First-principles data

1. rutile HfO2: PBE0@PBE theoretical bandgap energy 6.6 eV; vs measured: HfO2 (phase not stated): band gap = 5.8 eV (approximate value)
2. tetragonal ordered Mn3Si0.5Ge0.5C (space group No. 123): DFT (PBE) theoretical bandgap energy 0.0 eV
3. BaTiCO (space group P3m1): SCAN (remark: doubtful) electron effective mass m* 1.53 m₀
4. orthorhombic ordered Ti0.25Zr0.5Hf0.25Si (space group No. 25): DFT (PBEsol) theoretical bandgap energy 0.0 eV
5. cubic Ba2ZnMoO6 (space group No. 225): DFT (LDA) ΔEf -2.7 eV per atom
6. Ti4V3N7 (space group C2/m), +2% uniaxial strain along [100]: PET-OMAD-S (machine-learned potential) total energy per atom referenced to zero strain 3.333 meV/atom, applied uniaxial stress (σ > 0 for tension) 6.040 GPa
7. trigonal YScInN3 (space group No. 156): r²SCAN+D3(BJ) frequency of the lowest Γ-point optical mode (negative values denote imaginary frequencies) 109.5 cm-1, one-third of the trace of the high-frequency dielectric tensor 8.182, static refractive index n(0) averaged over directions 2.860
8. orthorhombic MnCo2NiAl4 (space group No. 65), Cmmm ordered phase, 71% dissimilar pairs: revPBE magnetization M 0.1 μB/atom
9. monoclinic CoNiCu (space group No. 5), -1.5% (010) biaxial strain: EAM (force field) V/N 11 Å3/atom
10. WMoTe4 (space group Pmmn): rVV10 longest Mo–neighbour distance in the first coordination sphere 2.768 Å
11. Zn2SnGeO6 (space group R3): DFT (PBE) theoretical bandgap energy 1.2 eV
12. Cd4STe3 (space group Pmm2): DFT (r2SCAN) bulk modulus 44 GPa
13. trigonal PbSi3C3Sn (space group No. 156): DFT (LDA) (remark: doubtful: it includes the strain energy of another functional's geometry) ΔEf 0.0 eV per atom
14. tetragonal ordered Cd0.6Hg0.4Te (space group No. 119): DFT (LDA) theoretical bandgap energy 0.0 eV
15. rhombohedral ordered InSe0.5S0.5 (space group No. 160): WC hole conductivity effective mass (directional harmonic mean) 0.135 m₀
16. cubic Ba2FeTaO6 (space group No. 225): r²SCAN+rVV10 magnetization M 0.5 μB/atom